crystal & space group & functional & Sommerfeld coefficient [mJ/(mol K²)] \\
\hline
ZrHfN$_{2}$ & #166 & PBEsol with the coupling to phonons & 4.94 \\
Be$_{2}$IrRu & #225 & PBEsol with the coupling to phonons & 11.47 \\